vapor-phase ligand metathesis of GeH2(CH3)2 with Al(CH3)3 giving GeH(CH3)3 and AlH(CH3)2 / ωB97X-D3(BJ) / length of the reacting Ge–H bond in the first reactant 1.54 Å / Mayer bond index for the Ge-H bond that reacts in the first reactant 0.95 / Hirshfeld charge of Ge in the first reactant 0.32 e / second reactant's reacting Al–C bond length 1.96 Å / Mayer bond index for the Al-C bond that reacts in the second reactant 1.05 / Hirshfeld charge of the aluminum atom in the second reactant 0.59 e
the gas-phase oxidative addition WCp2 + GeH4 → WH(GeH3)Cp2 / ωB97X-D3(BJ) / interatomic distance of the former Ge–H bond in the product 2.61 Å / MBO of the broken Ge–H bond in the product 0.00 / d(W–Ge) of the new bond in the product 2.58 Å / Mayer bond index for the W-Ge bond formed in the product 0.94 / d(W–H) of the new bond in the product 1.70 Å / Mayer bond index for the W-H bond formed in the product 0.86
vapor-phase ligand metathesis of GeH3Cl with AlH3 giving GeH4 and AlH2Cl / ωB97X-D3(BJ) / distance between the newly bonded Ge and H atoms in the first product 1.53 Å / Mayer bond index for the Ge-H bond formed in the first product 0.96 / Hirshfeld charge of Ge in the first product 0.24 e / d(Al–Cl) of the new bond in the second product 2.10 Å / Mayer bond order of the new Al-Cl bond in the second product 1.18 / Hirshfeld charge of the aluminum atom in the second product 0.52 e
first-order saddle point on the gas-phase protolysis pathway from GeH3OH + H2O to GeH2(OH)2 + H2, singlet path / ωB97X-D3(BJ) / r_Ge–H (breaking bond) 1.90 Å / MBO of the breaking Ge–H bond 0.50 / r_H–O (breaking bond) 1.15 Å / MBO of the breaking H–O bond 0.52 / forming Ge–O bond length 2.01 Å / BO_Mayer(Ge–O) of the forming bond 0.55